DFT results

Q: What does DFT (PBEsol) give for the (11-20) face of Ga<sub>5</sub>Sr [P6/mmm, #191] (6.8 Å film)?
A: The E<sub>surf</sub> is 0.66 J m⁻².

Task: estimate the r2SCAN+SOC result for CaRh<sub>2</sub>Si<sub>2</sub> [I4/mmm, #139] (remark: doubtful: it includes the strain energy of another functional's geometry).
Answer: enthalpy of formation -1.04 eV atom⁻¹

Task: estimate the TM result for 211 MAX phase AlCV<sub>2</sub>.
Answer: DOS within ~0.4 eV of E<sub>F</sub> 0.539 states/eV per atom

Q: What does HSE06 hybrid DFT give for ClF<sub>6</sub>K [R-3, #148]?
A: The computed energy band gap is 4.63 eV.

Task: estimate the DFT (PBEsol) result for the (11-20) surface of MnFe4Co [P3m1] (3.6 Å film) (remark: doubtful: a missing or small moment may come from starting with too little spin, or none).
Answer: DOS within ~0.2 eV of E<sub>F</sub> 1.933 states/eV per atom

Task: estimate the DFT (PBEsol) result for the (100) face of Ba<sub>4</sub>LaO<sub>5</sub> [I4, #79] (4.3 Å film).
Answer: DOS within ~0.2 eV of E<sub>F</sub> 0.274 states/eV per atom

Q: What does HISS give for I<sub>6</sub>Mg<sub>2</sub>V [P-31m, #162]?
A: The computed largest energy gap near the Fermi level is 4.923 eV, the computed ε(lowest unoccupied) − ε(highest occupied) is 4.923 eV and the largest local spin magnetic moment μ<sub>spin</sub> is 2.825 μ_B.

Q: What does HSE06 hybrid DFT give for the (110) face of Co<sub>3</sub>Fe<sub>5</sub>Pt<sub>2</sub> [P4/mmm, #123] (7.7 Å film)?
A: The vacuum work function is 4.76 eV.

Task: estimate the v2-sregTM result for the point defect Al<sub>Ni</sub> (site 1 of 3) in CoNi<sub>7</sub> [P-6m2, #187] (1 in 21).
Answer: DOS within ~0.4 eV of E<sub>F</sub> 1.300 states/eV per atom, spin polarization near E<sub>F</sub> -70.05 %, M<sub>tot</sub> per cell 17.14 μ_B and largest local spin magnetic moment μ<sub>spin</sub> 1.850 μ_B

Q: What does rVV10 give for Lu substituting for Sr in SrBi2O4 [C2/m] (1 in 4)?
A: The substitution energy E<sub>sub</sub> is -0.66 eV.

Q: What does r2SCAN meta-GGA give for a neutral Co vacancy (10-fold site) in CaCo6Sb4 [P-6m2] (33-atom cell)?
A: The average outward movement of the atoms coordinating the defect site is -0.015 Å and the maximum host-atom displacement is 0.148 Å.

Task: estimate the rev-vdW-DF2 result for Ge<sub>4</sub>SSe<sub>3</sub> [Cmc2<sub>1</sub>, #36].
Answer: directionally averaged hole effective mass (harmonic mean) 0.439 m_0